DFT results

Q: What does GGA-PBE give for the (100) surface of VWC (Pmn21) (4.4 Å film)?
A: The calculated E_gap is 0.0 eV.